Computed values

We ran DFT-r2SCAN on the (101) surface of Al2GaP3 in Amm2 (remark: may be polar) and found that its surface energy per unit area is 1.1 J m-2.
When the (100) surface of AuP3Si2 in Cmc21 is calculated with DFT-r2SCAN, the surface energy per unit area is 0.6 J m-2.
When the (100) surface of CoGa3O24W4Y4 in P1 (non-spin-polarized) is calculated with r2SCAN+rVV10, the surface energy per unit area is 1.4 J m-2.
We ran DFT-r2SCAN on the (111) surface of Cu3Ge in I4/mmm and found that its surface energy per unit area is 1.1 J m-2.
We ran DFT-r2SCAN on the (101) surface of O7SnTi3 in P21/m and found that its surface energy per unit area is 0.7 J m-2.
We ran DFT-r2SCAN on the (0001) surface of Ti4SiC3 in R-3m and found that its surface energy per unit area is 2.8 J m-2.
We ran DFT-r2SCAN on the (010) surface of S5SnY2 in Imm2 and found that its surface energy per unit area is 0.1 J m-2.
When the (11-21) surface of Mg2O4Si in P-3m1 is calculated with DFT-r2SCAN (remark: perhaps lowered by a distortion), the surface energy per unit area is 1.7 J m-2.
When the (110) surface of pyrite-type RhTe2 is calculated with r2SCAN+rVV10, the surface energy per unit area is 0.8 J m-2.
When the (021) surface of Fe5CoB2 in Pmn21 is calculated with DFT-r2SCAN, the surface energy per unit area is 2.6 J m-2.
When the (101) surface of Ge3P4 in I-42m is calculated with DFT-r2SCAN (remark: may be polar), the surface energy per unit area is 0.7 J m-2.
We ran DFT-r2SCAN on the (10-14) surface of La2GaAlO6 in R-3 and found that its surface energy per unit area is 1.3 J m-2.
When the (001) surface of K2MnO7V2 in P-421m is calculated with r2SCAN+rVV10, the surface energy per unit area is 0.4 J m-2.
When the (014) surface of Ta3Nb3V2Ir8Ge8 in Pmm2 is calculated with DFT-r2SCAN (remark: may be polar), the surface energy per unit area is 2.1 J m-2.
When the (001) surface of Ca4LiNaO2Sb2 in P2/m is calculated with r2SCAN+rVV10, the surface energy per unit area is 0.7 J m-2.
When the (103) surface of AsO5RuTh3 in P4/nmm is calculated with DFT-r2SCAN, the surface energy per unit area is 1.1 J m-2.